Simulation summary

According to r²SCAN, a Zn atom (bonded to 4 O; 2.49 Å from the defect) at interstitial H (charge -1; as a hydroxyl; nearest metals Zn at 2.5 Å, Ga at 2.7 Å, In at 2.9 Å, Ga at 3.3 Å and Ga at 3.6 Å) in low-density non-crystalline InGaZnO4 (mass density 5.24 g/cm³) (remark: not checked against measurements; a learned potential made the glass; metals trap two of the electrons, and in HSE06 such forms are almost never as stable as charge +1; includes a lasting rearrangement of the glass; without the cell's charged background, about 0.2 eV higher per unit of positive charge; with the core hole its sign may differ) has a Zn 1s binding energy shift in the initial-state approximation, relative to the Zn mean in the pristine film of -0.34 eV and a Zn 1s binding energy shift in the initial-state approximation, relative to the same atom without the defect of -0.09 eV.